Compound  Space group  Case  Functional  Remark  Result
CuAg3Br6  P21/c  -  r2SCAN+rVV10  -  minimum Cu–Br interatomic distance 2.43 Å; minimum Ag–Br interatomic distance 2.62 Å
C7H4S3  C2/c  -  r2SCAN+SOC  -  bandgap (r2SCAN, SOC included) 1.83 eV
TaInBaO5  C2/c  -  r2SCAN+SOC  -  bandgap (r2SCAN, SOC included) 3.23 eV
NaMg3(CO3)4  R32  -  HSE06  -  calculated band gap in one spin channel 7.50 eV
BaZnO2  P3121  -  HSE06  -  calculated minimum direct energy gap 3.96 eV; calculated E_g (with SOC) 3.93 eV
Sn2PuKBr8  P2/m  -  r2SCAN+rVV10 shifted to the HSE06 gap  -  static index of refraction (electronic only) 1.95; high-frequency dielectric constant 3.80; refractive index at 589 nm 2.01; Δn(λ → ∞) 0.038; birefringence at 589 nm 0.047; Abbe number 20
GaNi12Sb3  P4/mmm  Sb-121 Mossbauer data  r2SCAN  -  average Mössbauer isomer shift (IS) referenced to InSb 2.98 mm/s
AcLaS4  Cm  -  r2SCAN+rVV10  -  hole effective mass along the b axis 0.59 m₀; hole effective mass m_h* at 16° to the [101] axis 0.69 m₀; hole effective mass m_h* at 19° to the [10−1] axis 1.4 m₀
Sn3AuCu  P-1  -  r2SCAN  -  R at λ = 450 nm 76 %; R at λ = 550 nm 77 %; R at λ = 633 nm 81 %; R at λ = 650 nm 81 %
Pt2Rh9Ni  P4/mmm  -  r2SCAN  -  net magnetization 0.30 μB per atom
Pm2Br5  P21/m  -  HSE06  4f levels left out  calculated E_g 0.92 eV
Al4CoBaSi2  P4/mmm  -  r2SCAN  -  Si 3p electron count per atom (filled states) 3.2; barycentre of the filled part of the Si 3p band referenced to the Fermi energy -3.23 eV